Simulation summary

intermetallic CoNi5 in Cmmm was studied in r2SCAN, where its E_form equals 0.00 eV atom⁻¹.

Within optB88-vdW, the gold tungsten sulfide Au2WS4 in I-42m is found to have an E_form of -0.32 eV atom⁻¹.

SbGaPAs in R3m was studied in LAK (remark: doubtful: it includes the strain energy of another functional's geometry), where its E_form equals -0.03 eV atom⁻¹.

the mercury cadmium selenide Hg3CdSe4 in R3m was studied in PBEsol, where its E_form equals -0.30 eV atom⁻¹.